First-principles data

PET-OMat-S (machine-learned potential) run on Mg3PN3 (space group P63/mmc, hexagonal) finished: mean atomic volume = 13.5 Å3/atom
PBEsol run on MnCo7 (space group I4/mmm) finished: mean atomic volume = 10.8 Å3/atom
HSE06 run on Cs2CdSnTeSe3 (space group Cm) finished: calculated VBM–CBM gap = 2.51 eV
r2SCAN run on Pt16BiSb (space group C2/m, monoclinic) finished: E_f = -0.04 eV per atom
HSE06 run on MgAgGaSe3 (space group Cm, monoclinic) (remark: doubtful: it includes the strain energy of another functional's geometry) finished: E_f = -0.84 eV per atom
r2SCAN run on PbGe14Si (space group P3m1, trigonal) finished: mean density of states in a window of roughly ±0.4 eV centred on EF = 0.092 states/eV per atom
PBEsol run on M'-LuTaO4 (space group P2/c) finished: E_f = -3.32 eV per atom
rev-vdW-DF2 run on SnGeO3 (space group R-3, rhombohedral), +2% uniaxial strain along [11-20] (remark: doubtful) finished: electron band mass = 0.89 m₀
PBEsol run on Sr (space group Im-3m) finished: mean density of states in a window of roughly ±0.2 eV centred on EF = 1.140 states/eV per atom, Fermi velocity averaged over the Fermi surface = 2.863 10⁵ m/s
r2SCAN run on NiTa3Nb2Ru6 (space group P4mm, tetragonal) finished: elastic stiffness constant C33 = 302.6 GPa, elastic stiffness constant C44 = 74.88 GPa, Poisson's ratio from the Hill-averaged bulk and shear moduli = 0.353, polycrystalline longitudinal sound velocity = 5.303 km/s, S-wave velocity of the polycrystalline material = 2.529 km/s, Debye temperature derived from elastic moduli = 341.5 K
r2SCAN run on NiAg6 (space group I4/mmm, tetragonal) (remark: doubtful: it includes the strain energy of another functional's geometry) finished: E_f = 0.10 eV per atom
MACE-MPA-0 (machine-learned potential) run on Mn5Tl2Al (space group I4/mmm) (remark: not the ground state; doubtful: it relaxed to a cell whose proportions differ from the given one's by over 8%) finished: E_f = 0.25 eV per atom